CH3NH_ad → CH2NH_ad + H_ad on Al-terminated γ-TiAl (110) by RPBE//rev-vdW-DF2 -> reaction barrier measured from the adsorbed reactant 1.71 eV
reaction Mo((CH3)3CN)2(N(CH3)2)(NH3)* → Mo((CH3)3CN)2(NH3)* + N(CH3)2* on Mo/N-terminated β-Mo2N(001) by RPBE//rev-vdW-DF2 (remark: the program warned about an electronic state; the barrier may be too low, as DFT didn't follow the whole path) -> reaction barrier measured from the adsorbed reactant 0.78 eV
CCHO* → CCO* + H* on Ru(10-11) by optB88-vdW//rev-vdW-DF2 (remark: the same calculation in rev-vdW-DF2 missed its lab check) -> reaction barrier measured from the adsorbed reactant 0.61 eV
CNH* → CN* + H* on the Al-terminated θ-CuAl2(001) surface by RPBE//rev-vdW-DF2 (remark: the surface itself rearranges) -> reaction barrier measured from the adsorbed reactant 0.98 eV